DFT results

amorphous In-Ga-Zn-O (In:Ga:Zn = 1:4:1), Zn atom (bonded to 5 O at 1.91 to 2.50 Å), defect-free, quenched sample 7; r2SCAN (remark: such values missed their lab check; a learned potential made the glass); ⁶⁷Zn NQCC (C_Q) -29.1 MHz; asymmetry parameter η of the electric field gradient tensor 0.83
monoclinic gallium sesquioxide, pair made of a Ga vacancy and In on the Ga site (V(Ga)–In(Ga)), charge -1, spin 1, on the Ga site with 4 O at a mean 1.84 Å and the Ga site with 6 O at a mean 2.00 Å, about Cs symmetry, nucleus: O with 2 Ga at 1.97 to 1.98 Å, 7.45 Å from the atom with the most spin; r2SCAN on HSE06 geometries (remark: in a test radical the isotropic part was over 25% off the all-electron value); ¹⁷O hyperfine coupling (Axx + Ayy + Azz)/3 -51.1 MHz; anisotropic ¹⁷O hyperfine coupling constant b (A∥ = a + 2b) -64.9 MHz
aqueous Ga-O scission with HCl as the etching species (GaF2(H2O)-OGa(OH)2(H2O) cluster for Ga2O3), 3 further explicit waters, etchant at 1 mol/L, its parts already together, a path on which the metal first binds the new group; ωB97M-V/C-PCM//B3LYP-D4 (remark: this method missed its lab check; the change with temperature is unreliable; the metal has fewer neighbors than in many solids, so may react far more easily than its film; the metal may hold too few waters; ωB97M-V's barriers on metals are below measured ones; forms with a further bridge, which can be much lower, were left out); per-bond log10 TST rate (rate in s⁻¹) for 1 M preassociated etchant at T = 80 °C 5.8
the reaction CNH2* → NH2* + C* on Mo/Si-terminated tetragonal MoSi2(110); RPBE//rev-vdW-DF2; energy barrier for the surface reaction from the adsorbed initial state 1.25 eV
C2H4 on the clean TiN(111) surface, Ti-terminated, coverage 1.08 per nm², reacted: split into C2H2 (on Ti) and 2 × H (on Ti), 2 C-H bonds opened; r2SCAN+rVV10 (remark: this method missed its lab check; the slab's magnetism is unchecked; the slab's magnetism is probably much exaggerated; other products may be lower); reactive chemisorption energy, gas-phase reference (negative = exothermic) -5.09 eV
substitutional Al on a Mo site at the tetragonal MoSi2(110)/bilayer-graphene coincidence interface, substituting on the most open Mo site, one solute atom per 0.71 nm², matched at 4:13 surface cells, rotated by 13.9°, graphene strained by 2.1% and 1.8%; r2SCAN+rVV10 (remark: not checked against measurements; an idealized interface, with no sites tried inside the graphene); segregation energy relative to a substitutional site in bulk MoSi2 (negative = favorable segregation) -3.03 eV
pristine monoclinic ZrO2(-111), reaction Zr* + 4 CH3OH(g) → Zr vacancy holding 4 H + Zr(OCH3)4(g) at a top Zr atom (originally bonded to 6 O), 1.33 nm² cell; ωB97M-V//r2SCAN+rVV10 (remark: r2SCAN+rVV10 missed its lab check on which materials etch); overall reaction energy, normalised to the number of atoms removed -0.44 eV
amorphous In-Ga-Zn-O (In:Ga:Zn = 1:1:2), O atom (bonded to 1 In and 2 Zn; 2.79 Å from the defect) at interstitial H (charge -1; as H on metal; nearest metals Ga at 1.6 Å, In at 2.2 Å, Zn at 2.6 Å, Zn at 2.7 Å and Ga at 3.6 Å); HSE06 on r2SCAN geometries (remark: such values missed their lab check; a learned potential made the glass; usually not the lowest form at this charge; includes a lasting rearrangement of the glass); ¹⁷O NMR quadrupolar coupling parameter C_Q 4.86 MHz
amorphous InGaZnO4 quenched at 270 K/ps, 18 O atoms (those within 4 Å of the defect) at an O vacancy with one H 2.3 Å away (charge -1; as H on metal; the missing O was bonded to 2 In and 2 Zn; the metals nearest to the vacant site are Zn at 1.6 Å, In at 1.8 Å, Zn at 1.9 Å, In at 2.3 Å and Ga at 3.4 Å); r2SCAN (remark: not checked against measurements; a learned potential made the glass; it may ionize in a larger cell; metals trap two of the electrons, and in HSE06 such forms are almost never as stable as charge +1; without the cell's charged background, about 0.2 eV higher per unit of positive charge); mean initial-state chemical shift in O 1s binding energy with respect to the same sites in the defect-free host -0.14 eV
ZrSiO4 in I41/amd, Al on Si's site, charge 0, spin 1/2, about Cs symmetry, nucleus: Zr with 8 O at 2.07 to 2.30 Å, 2.22 Å from the atom with the most spin; HSE06 (remark: a lower, rearranged state exists; the isotropic part is numerically unsure by about 3 MHz; the isotropic part lacks core polarization); ⁹¹Zr Fermi contact term A_iso 8.78 MHz
the reaction MoO2(acac)2* → MoO2(CH3C(O)CHC(CH2)O)(acac)* + H* on Mo(321) precovered with 16.2 B per nm², 1.67 nm² cell, acac: acetylacetonate; harmonic transition-state theory on r2SCAN+rVV10//rev-vdW-DF2 (remark: the same calculation in rev-vdW-DF2 missed its lab check on clean surfaces' barriers; may be too fast, as any rise to the separated fragments isn't counted); log10 of the forward rate coefficient in s⁻¹ at 200 °C 3.0; log10 of the forward rate coefficient in s⁻¹ at 300 °C 4.5; log10 of the forward rate coefficient in s⁻¹ at 400 °C 5.6; log10 of the reactive sticking probability at 300 °C 0.0
the gas-phase oxidative addition WCp2 + HF → WHCp2F; ωB97X-D3(BJ); ΔrS(298 K, 1 bar) -156.8 J/(mol K); zero-point energy correction to the reaction enthalpy 12.3 kJ mol⁻¹
Ge DB backed by three Ge atoms near the Ge(001)/GeO2 interface, 1.5 Å into the Ge from interface 2, total charge 0, reaction: Ge• + NH3 → Ge-NH2 + H; HISS (remark: one path at one site in one model; the bonds that change differ from those named; the released atom ends up bonded, not free; an end point may not be fully relaxed; may include a change elsewhere in the stack; not checked against measurements); forward reaction barrier 1.36 eV; reverse barrier 1.33 eV; reaction energy, ΔE 0.03 eV
reaction Si2Cl6* → SiCl2SiCl3* + Cl* on Si-terminated TaSi2(10-12) precovered with 6.5 CH3O per nm², 1.53 nm² cell; RPBE//rev-vdW-DF2 (remark: the surface itself rearranges; the barrier may be too low, as DFT didn't follow the whole path); Ea,app (from the gas-phase reactant) 2.10 eV
Si(100)-(2×1), with one F on each dimer atom, one impact of a neutral 50 eV Ar atom, incident at 75° from the normal, on a line that passes 0.63 Å from F 1.5 Å above the top and 1.83 Å from F 1.5 Å above the top, slab at 0 K, at the moment of the greatest force on the projectile; r2SCAN molecular dynamics (remark: one trajectory, not a mean); net force on the projectile 37.3 eV/Å; projectile–nearest F distance 1.41 angstrom; projectile depth coordinate measured from the host's highest atom (positive into the solid) -2.50 angstrom; instantaneous projectile kinetic energy 30.44 eV
H_i near the Al2O3/Al0.25Ga0.75N(0001) interface, 4.6 Å into the amorphous Al2O3 from interface 2, the N face, (000-1), of Al0.25Ga0.75N against Al2O3, bonded to 1 O at charge +1, bonded to 1 Al at charge -1; HISS (remark: one site in one model; one charge is only metastable; its depth differs with its charge; the same calculation in HSE06 missed its lab check); thermodynamic charge transition level ε(+1/0) referenced to the Al0.25Ga0.75N valence band maximum 5.45 eV